Crystal & Symmetry & Theory & Remark & Harmonic average of the effective mass of holes over crystal directions [m₀] \\
\hline
ordered Sn$_{0.5}$Si$_{0.5}$O$_{2}$ & #216 & DFT-PBEsol & doubtful & 2.511 \\